## otherwise hydrogen-covered silicon (110) surface, reaction Si3H8(g) → Si2H5* + SiH3* (dissociative adsorption) at two top atoms that face each other across a trough (bare Si and bare Si), 1.25 nm² supercell
transition-state theory on rev-vdW-DF2//r²SCAN+rVV10 results
remark: r2SCAN+rVV10 missed its lab check on barriers
log10(k/s⁻¹) from the adsorbed state at 400 °C: 9.5
log10(k/s⁻¹) from the adsorbed state at 600 °C: 10.3
log10(k/s⁻¹) from the adsorbed state at 800 °C: 10.8
log10(k/s⁻¹) from the adsorbed state at 1000 °C: 11.2

## amorphous In-Zn oxide (In:Zn = 2:1), In atom (bonded to 6 O at 2.07 to 2.38 Å) (the higher in coupling of 2 such), defect-free, quenched sample 7
r²SCAN with semicore states results
remark: such values missed their lab check, which had only other elements; a learned potential made the glass; the sign means little, as η is near 1
quadrupole coupling constant C_Q of ¹¹⁵In: 258 MHz